Computed values

(11-20) ordered Hf0.5Zr0.5 surface (P-6m2, no. 187), 6.3 Å thin film by AM05 -> surface formation energy 2.07 J/m²
HfZrCN (R3m) by GGA-PBEsol -> D(E) averaged from about 0.2 eV below to about 0.2 eV above E_F 0.240 states/eV per atom, avg. Fermi velocity v_F 8.489 10⁵ m/s
ordered WS0.25Se1.75 (Cm, no. 8), 2D sheet, layer number N = 1 by r2SCAN+D3(BJ) -> harmonic average of the effective mass of holes over crystal directions 0.419 m_e
(0001) BaSn3 surface (P63/mmc, no. 194), 5.4 Å thin film by PBE+D3(BJ) (remark: doubtful) -> D(E) averaged from about 0.2 eV below to about 0.2 eV above E_F 0.498 states/eV per atom
(100) TiWTe8 surface (P422, no. 89), 12.9 Å thin film by GGA-PBE -> workfunction 4.77 eV
(100) ordered Mg0.2Zn0.8S surface (Imm2, no. 44), 5.7 Å thin film by PET-OMat-S (machine-learned potential) -> surface formation energy 0.47 J/m²
ordered Hf0.8Zr0.2S2 (C2/m, no. 12), 2D sheet, layer number N = 1 by PBE+D3(BJ) -> formation energy from the elements -1.60 eV/atom
HgGaAlTe4 (C2, no. 5) by GGA-PBEsol -> volume per atom 31.5 Å3/atom
(100) HfZrNbN3 surface (P21/m, no. 11), 11.2 Å thin film by GGA-PBE -> nearest-neighbor distance averaged over all atoms 2.147 Å, height difference between the highest and lowest nuclei in the film 9.816 Å, minimum nearest-neighbour distance 2.031 Å
ordered WS1.5Se0.5 (Pm, no. 6), 2D sheet, 2L by rev-vdW-DF2 (remark: doubtful) -> E_vac − E_CBM 4.60 eV
ordered CdZnSn0.5Ge0.5O4 (Pmm2, no. 25) by HSE (remark: doubtful: it includes the strain energy of another functional's geometry) -> ΔH_mix relative to CdZnSnO4 (Pmma) and CdZnGeO4 (Pmma) 8.159 meV atom⁻¹
tantalum monoarsenide (TaAs) (I41md, no. 109), (110) slab, 6.1 Å thin film by MACE-MPA-0+D3(BJ) (machine-learned potential) -> surface formation energy 2.36 J/m²
(111) L12 Fe3Ga surface, 8.3 Å thin film by GGA-PBEsol -> nearest-neighbor distance averaged over all atoms 2.479 Å, height difference between the highest and lowest nuclei in the film 6.656 Å, minimum nearest-neighbour distance 2.457 Å
ordered InP0.6Sb0.4 (Cm, no. 8), neutral antimony vacancy (site 2 of 2), 30-atom cell, μ_i = μ_i(pure element) by GGA-PBEsol (remark: doubtful) -> defect formation enthalpy ΔH_f 1.86 eV
ordered NbAs0.25P0.75 (C2, no. 5), neutral arsenic vacancy, 32 atoms per supercell by GGA-PBE -> mean outward displacement of first-shell atoms from the defect site -0.030 Å, maximum host-atom displacement Δr_max 0.056 Å
rock-salt SnTe (Fm-3m), (001) surface, 12.5 Å film by PET-OMat-S (machine-learned potential) -> surface formation energy 0.11 J/m²